Simulation summary

LAK on r2SCAN geometries gives an In atom (neighbours O at 2.01, 2.04, 2.11 and 2.12 Å; nearest metal Ga at 3.05 Å; 2.68 Å from the defect) at an O vacancy (charge +1; the missing O was bonded to 1 In, 2 Ga and 1 Zn; nearest metals Ga at 1.8 Å, Ga at 1.9 Å, In at 2.7 Å, Zn at 2.9 Å and Zn at 3.7 Å) in low-density a-InGaZnO4 (ρ = 5.24 g/cm³) (remark: not checked against measurements; a learned potential made the glass; the isotropic part lacks core polarization; this form is never the stable one in HSE06) a ¹¹⁵In hyperfine tensor average (A_xx + A_yy + A_zz)/3 of -82.3 MHz, a principal hyperfine parameter A_ii of ¹¹⁵In (smallest in magnitude) of -78.4 MHz, a ¹¹⁵In hyperfine coupling tensor principal component (intermediate in magnitude) of -83.1 MHz and a largest-magnitude principal value of the ¹¹⁵In hyperfine tensor of -85.3 MHz.